Calculated properties

## tetragonal Br1 Cl5 Pt1 Tl2 (No. 107)
HSE06 results
calculated band gap: 2.76 eV

## rhombohedral Al4 La1 Pd2 Ru1 (No. 166), neutral interstitial N atom ($\mathrm{N_{i}}$), 32-atom supercell, elemental reference states
optB88-vdW results
remark: doubtful: it includes the strain energy of another functional's geometry
defect formation energy: -1.52 eV